DFT results

r²SCAN + T-matrix and Boltzmann transport predicts that a Ta dopant on a Si site (Ta_Si) in 3C-silicon carbide (space group F-43m, no. 216) (1E20 defects/cc, defect charge +1, free-carrier scattering off) (remark: this method missed its lab check on dopants that give free carriers; the defect's scattering is probably a little low) has a lattice thermal conductivity at 200 K of 201 W/(m K), a lattice thermal conductivity at 400 K of 141 W/(m K) and a lattice thermal conductivity at 600 K of 107 W/(m K).